DFT results

amorphous InGaZnO4 (cooled at 270 K/ps), Ga atom (bonded to 4 O at 1.83 to 1.91 Å) (the lower in coupling of 2 such), defect-free, quenched sample 7
functional: LAK on r2SCAN geometries
remark: such values missed their lab check; a learned potential made the glass
quadrupole coupling C_Q of ⁷¹Ga: 18.3 MHz